DFT results

Task: estimate the DFT-r2SCAN result for Ni3AgIn2 (space group P-6m2).
Answer: D(E) averaged from about 0.4 eV below to about 0.4 eV above E_F 0.701 states/eV per atom

Task: estimate the DFT-HSE06 result for a neutral Sr vacancy in Sr2Ag4ZnAl3 (space group P-4m2) (40-atom cell).
Answer: D(E) averaged from about 0.4 eV below to about 0.4 eV above E_F 0.467 states/eV per atom